Calculated properties

When VF2 (tetragonal, P42/mnm) is measured, the density is 3960 kg/m³. We ran r2SCAN+U+rVV10 on vanadium(II) fluoride [Pbca] and found that its density is 3.89 g/cm³ and its energy above competing phases is 42 meV/atom.
When HfBaSe3 [Pnma] is calculated with r2SCAN+rVV10, the density is 6.65 g/cm³, the energy above competing phases is 30 meV/atom and the cohesive energy is 5.32 eV/atom.
We ran DFT-r2SCAN on Mn3PtGe [P213] and found that its density is 9.39 g/cm³, its energy above competing phases is 69 meV/atom, its cohesive energy is 4.20 eV/atom and its states at Fermi level is 0.68 per eV per atom.
We ran DFT-r2SCAN on Zn2Pt3Sr [P6/mmm] and found that its density is 12.28 g/cm³, its cohesive energy is 4.46 eV/atom and its states at Fermi level is 0.334 per eV per atom.
We ran vdW-DF-cx on PdMgBr6 [R3] and found that its density is 4.62 g/cm³.
We ran DFT-r2SCAN on ZrHf3K2O9 [C2/m] and found that its density is 5.99 g/cm³ and its cohesive energy is 6.80 eV/atom.
We ran DFT-r2SCAN on BiLaSb4 [P21/m] and found that its density is 7.07 g/cm³.
When GdCsO2 [R-3m] is calculated with DFT-r2SCAN, the density is 6.99 g/cm³, the energy above competing phases is -45 meV/atom and the cohesive energy is 5.40 eV/atom.
We ran DFT-r2SCAN on MoMgBa2O6 [R-3m] and found that its density is 5.91 g/cm³, its energy above competing phases is 45 meV/atom and its cohesive energy is 5.69 eV/atom.
When Rb2SiTe2S [C2/m] is calculated with DFT-r2SCAN, the density is 3.60 g/cm³ and the cohesive energy is 3.23 eV/atom.
We ran DFT-PBE on NiTbAs [P63/mmc] and found that its density is 8.75 g/cm³, its energy above competing phases is -16 meV/atom and its states at Fermi level is 0.44 per eV per atom.
We ran r2SCAN+rVV10 on Tl3BiSe4 [I-43m] and found that its density is 8.30 g/cm³, its energy above competing phases is 167 meV/atom, its cohesive energy is 2.82 eV/atom and its states at Fermi level is 0.63 per eV per atom.